Simulation summary

Task: estimate the HSE06 (partly with r2SCAN force constants) + T-matrix result for Pb on C's site in 4H-SiC (space group P63mc) (4H polytype, hexagonal (h) C site, neutral) (remark: not checked against measurements; from a small supercell, whose images affect the defect strongly).
Answer: lowest phonon scattering resonance frequency (sharp or broad) from phase-shift analysis 3.0 THz

Q: What does PBEsol (partly with r2SCAN force constants) + T-matrix give for cerium replacing zinc (CeZn) in GaInO4Zn (space group R3m) (ordered host, defect in charge state +2) (remark: not checked against measurements; the defect's scattering is probably a little low; a charged defect's resonance can depend on the cell's size; the real, disordered material conducts heat much less well)?
A: The lowest phonon scattering resonance frequency (sharp or broad) from phase-shift analysis is 1.8 THz.

Task: estimate the HSE06 (partly with r2SCAN force constants) + T-matrix result for a phosphorus interstitial defect (P_{i}) in cubic AsB (charge state -1) (remark: not checked against measurements; from a small supercell, whose images affect the defect strongly).
Answer: lowest phonon scattering resonance frequency (sharp or broad) from phase-shift analysis 3.9 THz

Q: What does PBEsol (partly with r2SCAN force constants) + T-matrix give for hydrogen replacing arsenic (HAs) in AsIn (+2 charge state, H relaxes to an interstitial-like position next to the vacated site) (remark: not checked against measurements; the defect's scattering is probably a little low; a charged defect's resonance can depend on the cell's size; the host's gap nearly or wholly closes in this functional)?
A: The lowest phonon scattering resonance frequency (sharp or broad) from phase-shift analysis is 1.2 THz.

Q: What does PBEsol (partly with r2SCAN force constants) + T-matrix give for a vacancy on O's site in wurtzite ZnO (space group P63mc) (neutral) (remark: not checked against measurements; a lower structure may have been missed; this charge state may not be the stable one)?
A: The lowest phonon scattering resonance frequency (sharp or broad) from phase-shift analysis is 2.6 THz.

Task: estimate the HSE06 (partly with r2SCAN force constants) + T-matrix result for interstitial Si in zinc-blende GaAs (space group F-43m) (charge +2) (remark: not checked against measurements; the defect's scattering is probably a little low; a charged defect's resonance can depend on the cell's size; from a small supercell, whose images affect the defect strongly).
Answer: lowest phonon scattering resonance frequency (sharp or broad) from phase-shift analysis 3.8 THz

Q: What does HSE06 (partly with r2SCAN force constants) + T-matrix give for a fluorine interstitial defect (F_{i}) in bromellite (BeO) (charge state -1) (remark: not checked against measurements; the defect's scattering is probably a little low; a charged defect's resonance can depend on the cell's size)?
A: The lowest phonon scattering resonance frequency (sharp or broad) from phase-shift analysis is 7.1 THz.

Q: What does PBEsol (partly with r2SCAN force constants) + T-matrix give for interstitial Cu in monoclinic HfO2 (space group P21/c) (charge +1) (remark: not checked against measurements; the defect's scattering is probably a little low; a charged defect's resonance can depend on the cell's size; the host's anharmonic force constants fit less well than usual)?
A: The lowest phonon scattering resonance frequency (sharp or broad) from phase-shift analysis is 1.6 THz.